{"formula": "CO2 (carbon dioxide)", "sg": "#166", "case": "6 GPa", "xc": "HSE06+D3", "lattice constant a [Å]": 4.811, "lattice constant c [Å]": 5.016, "density [g/cm³]": 2.180, "mean distance to the nearest neighbour [Å]": 1.160, "shortest distance from C to its first shell of neighbours [Å]": 1.160, "longest distance from C to its first shell of neighbours [Å]": 1.160, "measured": "CO2 (solid, Pa-3) at ambient pressure: density = 1.53 g/cm³"}
{"formula": "CuPtAl2", "sg": "#65", "case": "constrained to the IrPtAl2 lattice", "xc": "HSE06 hybrid DFT", "density of states within about 0.2 eV of the Fermi level [states/eV per atom]": 0.225, "mean Fermi velocity [10⁵ m/s]": 9.644}